Calculated properties

RPBE on rescaled r2SCAN geometries predicts that a freestanding 0.78 nm (111) film of OsAl [Pm-3m] (9 atomic planes, top and bottom surfaces terminated by aluminum) (remark: not checked against measurements) has an excess energy over the bulk crystal (0 K, surplus atoms referred to Al metal) of 0.416 eV/atom and an excess energy per nominal surface area (0 K, surplus atoms referred to Al metal) of 1.88 J/m².

r2SCAN predicts that Co substituting for Al at the Σ5 (310)[001] symmetric tilt grain boundary in L12 Al3Sc (GB solute coverage = 1.89 atoms nm⁻²) has a shortest Co-Al distance of 2.37 Å and an expansion normal to the boundary, relative to the clean one of -0.15 Å.

r2SCAN+rVV10 predicts that a free-standing (100) film of 6 cation layers cut from polar orthorhombic (Pca21) ZrO2 (polar axis c, 1×2 cell, bare, doped with 1 Mg for Zr and 1 O vacancy per 51 Å² cell, dopants in the outermost cation layer) (remark: not checked against measurements; the doped film is only metastable) has a mean effective coordination number of Mg of 3.8, a mean bond length of Mg of 1.936 Å, a mean Bader charge of Mg of 1.67 e, a shortest distance from Mg to O vacancy of 2.90 Å and a mean change in the bond vectors far from the dopants of 0.01 Å.

r2SCAN predicts that an O atom (bonded to 3 Ga; 3.91 Å from the defect) at an O vacancy (charge +2; the missing O was bonded to 1 In and 2 Ga; nearest metals Ga at 2.2 Å, Ga at 2.4 Å, Ga at 2.8 Å, Ga at 2.8 Å and In at 2.9 Å) in amorphous indium gallium oxide with an atomic In:Ga ratio of 1:5 (remark: such values missed their lab check; a learned potential made the glass; the sign means little, as η is near 1) has a quadrupole coupling C_Q of ¹⁷O of 4.84 MHz and a field-gradient asymmetry η of 0.91.

HSE06 gives an Ag dopant on a Zn site next to a Ga dopant on a Zn site in wurtzite zinc(II) oxide [P6_3mc] (charge +1, spin 1/2, about C1 symmetry, nucleus: O with 3 Zn at 1.97 to 1.99 Å and 1 Ag at 2.15 Å, 2.15 Å from the atom with the most spin) a principal ¹⁷O hyperfine value (smallest in size) of -15.0 MHz, a principal ¹⁷O hyperfine value (middle in size) of -15.1 MHz, a principal ¹⁷O hyperfine value (largest in size) of -124 MHz and a core-polarization part of the isotropic ¹⁷O hyperfine coupling of 31.1 MHz.

r2SCAN gives a Ga atom (bonded to 4 O; to 5 O without the defect; 2.37 Å from the defect) at interstitial H (charge +1; as a hydroxyl; nearest metals Ga at 2.3 Å, Ga at 2.4 Å, Ga at 2.6 Å, Zn at 2.6 Å and Zn at 3.0 Å) in amorphous gallium zinc oxide with an atomic Ga:Zn ratio of 2:1 (remark: not checked against measurements; a learned potential made the glass; without the cell's charged background, about 0.2 eV higher per unit of positive charge; with the core hole its sign may differ) an initial-state Ga 1s binding-energy shift (relative to its element's mean in the defect-free film) of 0.22 eV and an initial-state Ga 1s binding-energy shift (relative to the same atom without the defect) of 0.25 eV.

r2SCAN+rVV10//rev-vdW-DF2 gives Al(C2H5)Cl2* → AlCl2* + C2H5* on Al-terminated Ni2Al3(10-11) (remark: this method puts whole depositions too far uphill) a reaction energy (each species adsorbed separately) of 0.32 eV.

CCSD(T)//ωB97X-D3(BJ) predicts that the gas-phase dissociation ReOF5 → ReOF4 + F (remark: not checked against measurements; some of this molecule's thresholds have a large triples correction) has a bond dissociation energy at 0 K of 2.76 eV.

DD-PBE0 on HSE06 geometries predicts that Ti on Hf's site next to Y on Hf's site in HfZrO4 [Pc] (polar orthorhombic phase, Hf and Zr in alternate (001) planes, charge 0, spin 1/2, about C1 symmetry, nucleus: O with 1 Ti at 1.87 Å, 1 Zr at 2.25 Å and 1 Y at 2.55 Å, 2.26 Å from the atom with the most spin) (remark: a lower, rearranged state exists) has an isotropic ¹⁷O hyperfine coupling a of -42.2 MHz, an axial ¹⁷O hyperfine coupling b (A∥ = a + 2b) of -58.4 MHz, a quadrupole coupling eQVzz/h of ¹⁷O of -5.46 MHz and a net spin on the atom (in its Voronoi cell) of 0.370 electrons.

r2SCAN+rVV10//rev-vdW-DF2 predicts that the reaction MoCp2Cl2* + Al* → MoCp2Cl* + AlCl* on Mo(110) precovered with 14.3 Al per nm² (1.75 nm² cell) (remark: the same calculation in rev-vdW-DF2 missed its lab check on clean surfaces' barriers; the barrier may be too high, as the path starts above the reactants' lowest state; a lower path, on which other bonds change too, may exist) has an activation barrier from the separately adsorbed reactants of 0.74 eV.

HSE06 gives N in an interstitial position in bixbyite indium sesquioxide (total spin moment of 2 μB in the +1 charge state and 1 μB in the 0 charge state) (remark: such energies were too low in their lab check) a vertical photoionization energy (electron release from charge 0) of 1.53 eV.

rev-vdW-DF2 gives an ordered monolayer of the carboxylic acid C12H24O3 (R-COOH → RCOO* + ½ H2, R = 11-hydroxyundecyl) on Ir(111) (clean surface) (Γ = 3.93 molecules nm⁻², 1/cell) (remark: not checked against measurements) a work function of the uncoated surface of 5.78 eV.

r2SCAN on HSE06 geometries gives Ga on Si's site next to Pt on Si's site in diamond cubic Si [Fd-3m] (charge 0, spin 1/2, about Cs symmetry, nucleus: Pt with 3 Si at 2.33 to 2.35 Å and 1 Ga at 2.50 Å, part of the defect and with the most spin) (remark: transition-metal guests' couplings missed their lab check; the orbital term is left out, and may be large; in a test radical the isotropic part was over 25% off the all-electron value) an axial ¹⁹⁵Pt hyperfine coupling b (A∥ = a + 2b) of 253 MHz.

r2SCAN+rVV10 gives the reaction C=C + NH3 → C(NH2)-CH of one molecule with one C=C bond in hydrogenated amorphous carbon (a-C:H) with 36% H (modelled as C96H54) (at one 1.32 Å bond picked as typical, with the attacked C bonded to 3 C, and the double bond's other C to 3 C at angles of 116° and 126° to the bond, before the molecule comes) (remark: the glass is a bond-switching model) a Bader charge of the attacked C of 0.12 e and a Bader charge of the double bond's other C of -0.22 e.

r2SCAN gives an O atom (bonded to 1 In and 2 Zn; 3.13 Å from the defect) at interstitial H (charge -1; as H on metal; nearest metals Ga at 1.6 Å, Ga at 2.7 Å, Ga at 2.9 Å, Zn at 3.2 Å and Zn at 3.4 Å) in amorphous indium gallium zinc oxide with an atomic ratio of In:Ga:Zn = 1:2:1 (remark: such values missed their lab check; a learned potential made the glass; usually not the lowest form at this charge) a quadrupole coupling C_Q of ¹⁷O of 5.43 MHz and a field-gradient asymmetry η of 0.59.

r2SCAN+rVV10 gives the reaction O-H* + SiH3(NiPr2) → O-SiH3* + HNiPr2 (first ligand exchange) on GaN(0001) with 0.75 ML OH and 0.25 ML H2O on the uppermost Ga atoms (ML per top Ga) (1.05 nm² supercell) (remark: other bonds change too; the polar slab has an unscreened field) a length of the new Si-O bond in the product of 1.63 Å.

transition-state theory on PBEsol predicts that a single W adatom on Ge-substituted Cu(111) (Ge in 1/4 of the top layer) (remark: not checked against measurements; the adatom is metastable, as it's lower once it enters or rearranges the surface; functionals disagree on its spin; the added element's arrangement is assumed; the prefactor is assumed, and may be tenfold off) has a rate per path of exchange with a surface atom (25 °C) of 2.6e+11 s⁻¹.

r2SCAN gives an In atom (bonded to 5 O; 2.98 Å from the defect) at interstitial H (charge -1; as H on metal; nearest metals In at 1.8 Å, Zn at 2.2 Å, Zn at 2.5 Å, In at 2.7 Å and In at 3.0 Å) in amorphous indium zinc oxide with an atomic In:Zn ratio of 2:1 (remark: not checked against measurements; a learned potential made the glass; usually not the lowest form at this charge; includes a lasting rearrangement of the glass; without the cell's charged background, about 0.2 eV higher per unit of positive charge; with the core hole its sign may differ) an initial-state In 1s binding-energy shift (relative to its element's mean in the defect-free film) of -0.17 eV and an initial-state In 1s binding-energy shift (relative to the same atom without the defect) of -0.12 eV.

RPBE//rev-vdW-DF2 gives CH3CH2OH adsorbed on Ru(0001) precovered with 2.9 tmm per nm² (1.02 nm² cell, tmm: trimethylenemethane) (remark: the same calculation in rev-vdW-DF2 missed its lab check on clean surfaces) an adsorption energy (negative if bound) of 0.09 eV.

HSE06 predicts that a Tc dopant on an Al site in alpha-aluminium oxide (charge +2, spin 1, about C1 symmetry, nucleus: Al with 6 O at 1.84 to 1.96 Å, 3.32 Å from the atom with the most spin) (remark: the isotropic part lacks core polarization) has an isotropic ²⁷Al hyperfine coupling a of 6.79 MHz and an axial ²⁷Al hyperfine coupling b (A∥ = a + 2b) of 1.07 MHz.

r2SCAN on r2SCAN+rVV10 geometries gives a (0001) slab in vacuum with 7 cation layers cleaved from bulk wurtzite AlN (space group P6_3mc) (2×2 cell, 3 OH⁻ on the positive face and 3 H⁺ on the negative face, 1 Y substituting Al per 33 Å² cell, dopants in the outermost cation layer of the negative face) (remark: the same calculation in r2SCAN+rVV10 missed its lab check; includes a lasting rearrangement of the host) a segregation energy from the film's middle (negative if favorable) of -0.134 eV per Y.

PBEsol on r2SCAN geometries predicts that an extra Be atom in amorphous Ru70Ta30 (relaxed from the largest voids, mean over sites) (remark: not checked against measurements; a learned potential made the glass; some hops end in hardly any well) has a solution energy at the easiest hop's saddle (against bulk Be) of 0.78 eV.

r2SCAN+rVV10 gives the band of the O-H stretch of weakly hydrogen-bonded OH bonded to Si (the higher in wavenumber of 2 such; 2 modes per cell) at the reacting site before the step O-SiMe3* + BCl3 → O-BCl2* + SiMe3Cl (earlier: SiMe3(NMe2) binds at O-H and loses NMe2 as HNMe2) on α-cristobalite SiO2(101) surface with 4.9 single silanol groups per nm² (1.6 nm² surface cell) (remark: such values missed their lab check in r2SCAN+rVV10) a harmonic wavenumber of the band's lowest mode of 3743 cm-1 and a harmonic wavenumber of the band's highest mode of 3760 cm-1.

LDA predicts that layered hexagonal (held flat) AlN with Y on 25% of the cation sites, with the dopants filling adjacent basal planes in turn (stress-free, Al36Y12N48 cell) (remark: not checked against measurements) has an energy relative to the wurtzite phase of 270.7 meV per formula unit.